Fm-3m BaF2(111) on Fm-3m Ir(110)
functional: r²SCAN+rVV10
remark: an idealized interface; this method failed its lab check
inverse interface capacitance with frozen ions: -1.2 m²/F
added equivalent oxide thickness with frozen ions: -0.4 Å